| Formula | Case | Theory | Remark | Result |
|---|---|---|---|---|
| CCN adsorbed on Ru(10-15) | - | r2SCAN+rVV10//rev-vdW-DF2 | the same calculation in rev-vdW-DF2 missed its lab check | energy of formation from CH4(g), NH3(g) and H2(g) 2.81 eV |
| CC(O)CHC(C)O adsorbed on Mo(111) | - | RPBE//rev-vdW-DF2 | the same calculation in rev-vdW-DF2 missed its lab check | energy of formation from CH4(g), H2O(g) and H2(g) 6.86 eV |
| low-density amorphous InGaZnO4 (4.75 g/cm³) containing one interstitial O2 molecule | E_F = E_CBM, with respect to O2(g), site bordering a void, geometry at charge 0: spin-triplet O2, both O atoms without metal bonds | DD-PBE0 | a learned potential made the glass; not checked against measurements, and a related check on crystals missed; without dispersion; one site in one model | energy required to form the defect in charge state 0 -0.01 eV; energy required to form the defect in charge state -1 -1.27 eV |